The Al_Hf-Y_Zr complex in HfZrO4 (Pc, No. 7) (polar orthorhombic phase, Hf and Zr in alternate (001) planes, charge -1, spin 1/2, about C1 symmetry, nucleus: Y with 7 O at 2.13 to 2.45 Å, part of the defect, 2.45 Å from the atom with the most spin) was studied in HSE06 (remark: this charge is never the stable one; the isotropic part lacks core polarization), where its ⁸⁹Y principal hyperfine coupling constant (smallest in magnitude) equals 0.11 MHz, its ⁸⁹Y hyperfine A-tensor eigenvalue of second-largest magnitude equals 1.55 MHz and its ⁸⁹Y HFC principal value (largest in magnitude) equals 1.65 MHz.